## SeO2 in P212121, (011) surface, ending in O over Se, O and O, from the bulk band edges
r2SCAN+rVV10 results
E$_{vac}$ − E$_{CBM}$: 3.68 eV

## In$_3$GaP$_4$ in P$\bar{4}$3m, (210) slab, terminated by P over 2 In, from the bulk band edges
HSE06 hybrid DFT results
E$_{vac}$ − E$_{CBM}$: 3.68 eV

## CuMnVO$_4$ in Cmcm, (010) slab, terminated by a half-occupied layer of O over Cu, V, 2 O, 2 Mn, 2 O, V, Cu and 4 O, from the bulk band edges
r2SCAN+U results
E$_{vac}$ − E$_{CBM}$: 4.41 eV

## PbTi$_3$O$_7$ in P2$_1$/m, (001) slab, terminated by O over O and Ti, from the bulk band edges
HSE06 hybrid DFT results
E$_{vac}$ − E$_{CBM}$: 2.44 eV

## Cu$_3$PSe$_3$S in Cm, (110) slab, terminated by a half-occupied layer of Cu over Se, Cu and S, from the bulk band edges
r2SCAN meta-GGA results
E$_{vac}$ − E$_{CBM}$: 4.18 eV

## 2H-BaNiO3 in P63/mmc, (11-20) surface, ending in O over BaNiO, from the bulk band edges
HSE06 hybrid DFT results
E$_{vac}$ − E$_{CBM}$: 3.75 eV

## Co4SnS8 in F-43m, (110) surface, ending in half a plane of S over Co, half a plane of S and Co2SnS4, from the bulk band edges
r2SCAN meta-GGA results
E$_{vac}$ − E$_{CBM}$: 5.19 eV

## Ca$_4$GeSi in R$\bar{3}$m, (0001) slab, terminated by Ca over Ge, from the bulk band edges
r2SCAN meta-GGA results
E$_{vac}$ − E$_{CBM}$: 2.17 eV